{"formula": "Al35TiAs18P18", "sg": "#6", "xc": "r²SCANh", "remark": "the magnetic order is undecided", "total magnetic moment per atom [μB per atom]": 0.01}
{"formula": "AlRhTm", "sg": "#62", "xc": "DFT-r2SCAN", "remark": "4f moments left out", "total magnetic moment per atom [μB per atom]": 0.00}
{"formula": "Cu2SiO4", "sg": "#141", "xc": "DFT-r2SCAN", "total magnetic moment per atom [μB per atom]": 0.00}
{"formula": "magnesium metaborate (MgB2O4)", "sg": "#15", "xc": "DFT-r2SCAN", "total magnetic moment per atom [μB per atom]": 0.00}
{"formula": "Al8Mg16Ag7LiTe32", "sg": "#121", "xc": "HSEsol", "total magnetic moment per atom [μB per atom]": 0.00}
{"formula": "Bf-titanium monoboride", "xc": "DFT-r2SCAN", "total magnetic moment per atom [μB per atom]": 0.00}
{"formula": "Zr8O3N", "sg": "C2/m", "xc": "DFT-r2SCAN", "total magnetic moment per atom [μB per atom]": 0.00}
{"formula": "Ho5BTe4", "sg": "#79", "xc": "DFT-r2SCAN", "remark": "4f moments left out", "total magnetic moment per atom [μB per atom]": 0.00}
{"formula": "Ca3Tl2Cl8", "sg": "#166", "xc": "DFT-r2SCAN", "total magnetic moment per atom [μB per atom]": 0.00}
{"formula": "CdZn4S5", "sg": "I-4", "xc": "HSE06+D3", "total magnetic moment per atom [μB per atom]": 0.00}
{"formula": "Be3Nb3B", "sg": "#227", "xc": "DFT-r2SCAN", "total magnetic moment per atom [μB per atom]": 0.00}
{"formula": "V3Co", "sg": "Pm-3n", "xc": "DFT-r2SCAN", "total magnetic moment per atom [μB per atom]": 0.00}
{"formula": "ZrIrSi", "sg": "Pnma", "xc": "DFT (LDA)", "total magnetic moment per atom [μB per atom]": 0.00}
{"formula": "cubic strontium magnesium tungstate", "xc": "DFT-r2SCAN", "total magnetic moment per atom [μB per atom]": 0.00}
{"formula": "AlGa2AsTe3", "sg": "#7", "xc": "r²SCAN+rVV10", "total magnetic moment per atom [μB per atom]": 0.00}
{"formula": "Al2CoY", "sg": "#63", "xc": "DFT-r2SCAN", "total magnetic moment per atom [μB per atom]": 0.00}